First-principles data

Formula, Case, Theory, Remark, Result
(-111) facet of monoclinic HfO2 bearing 2.3 terminal and 2.3 bridging hydroxyl (OH) groups per square nanometer, "reaction Ru(dmbd)(CO)3 → RuC9H10O3* (in which the surface's O-H bond parts; Ru(dmbd)(CO)3 = tricarbonyl(2,3-dimethylbutadiene)ruthenium), 1.31 nm² supercell, gas pressure 10 Pa", transition-state theory on r²SCAN+rVV10, this method missed its lab check on sticking probabilities, "Arrhenius activation energy of the reaction from the adsorbed state (250 °C) 0.74 eV; log10 of the prefactor of the reaction from the adsorbed state in s⁻¹ (250 °C) 11.8; log10 of the rate constant of the reaction from the adsorbed state in s⁻¹ (250 °C) 4.7; log10 of the reverse rate constant in s⁻¹ (250 °C) 6.3; log10 of the forward rate per site in s⁻¹, ignoring the reverse reaction (250 °C) -0.2"
"O-Ru(cymene)(chd·H)*-decorated amorphous SiO2 (4.1 OH per nm²), made by O-H* + Ru(cymene)(chd) → O-Ru(cymene)(chd·H)*", "reaction Ru(cymene)(chd·H)* + H2 → Ru(chd·H)(H2)* + cymene (with further changes of bonds), 1.45 nm² supercell, gas pressure 10 Pa", transition-state theory on optB88-vdW//r²SCAN+rVV10, not checked against measurements; a lower path may exist; one patch of a glass that a learned potential made; the precursor's own reaction is doubtful; the saddle covers only part of the step; the slab has a lower form; with estimated vibrations, Arrhenius activation energy of the reaction from the adsorbed state (250 °C) 1.36 eV; log10 of the rate constant of the reaction from the adsorbed state in s⁻¹ (250 °C) -1.4; log10 of the reaction probability per collision (250 °C) -13.1
bare TiN(100) slab, "reaction Ru(EtCp)(NC4H4) → C11H12NRu* + H* (by C-H scission, on the surface's metal atoms; Ru(EtCp)(NC4H4) = (ethylcyclopentadienyl)(pyrrolyl)ruthenium) at a full inhibitor layer of acetic acid (bound by AcOH → C2H3O2* + ½ H2; 5.6 per nm²), 1.78 nm² supercell, gas pressure 10 Pa", transition-state theory on optB88-vdW//r²SCAN+rVV10, "not checked against measurements; from a constrained structure, not a true saddle; its electronic state is in doubt; with estimated vibrations", Arrhenius activation energy of the reaction from the adsorbed state (250 °C) 4.27 eV; log10 of the rate constant of the reaction from the adsorbed state in s⁻¹ (250 °C) -28.0; log10 of the reaction probability per collision (250 °C) -40.0
bare Ru(0001), "reaction HfCl4 → HfCl3* + Cl* at a full inhibitor layer of butylsilane (bound by SiH3(nBu) → SiC4H10* + H2; 6.3 per nm²), 1.57 nm² cell, gas at 10 Pa", transition-state theory on rev-vdW-DF2//r²SCAN+rVV10, "not checked against measurements; from a constrained structure, not a true saddle; the inhibitors move aside, over an unknown barrier; the reference layer relaxed to a lower form; with estimated vibrations", Arrhenius activation energy of the reaction from the adsorbed state (250 °C) 4.87 eV; log10 of the rate constant of the reaction from the adsorbed state in s⁻¹ (250 °C) -34.9; log10 of the reaction probability per collision (250 °C) -49.6